| formula | space group | theory | remark | ΔHf [eV atom⁻¹] |
|---|---|---|---|---|
| YIrAl₆ | P4/mmm, no. 123 | HSE | doubtful: it includes the strain energy of another functional's geometry | -0.58 |